Simulation summary

compound, space group, case, theory, result
Ca2PbI6, P-31m, "2D slab, 1 layer", MACE-MPA-0+D3(BJ) (machine-learned potential), heat of formation -1.6 eV atom⁻¹
MgHfN2, R-3m, -, DFT (r2SCAN), Hill shear modulus 147.4 GPa; VRH Young's modulus 355.9 GPa; c11 483.8 GPa; c12 103.7 GPa; c13 68.28 GPa; c33 391.1 GPa
silicon(IV) sulfide, -, "(010) surface slab, about 12 Å thick, with Te for the outermost S", hybrid DFT (HSE06), electron affinity (EA) 3.7 eV
GdO2, C2/m, "(010) surface plane, 5.8 Å film", HISS, computed VBM–CBM gap 4.3 eV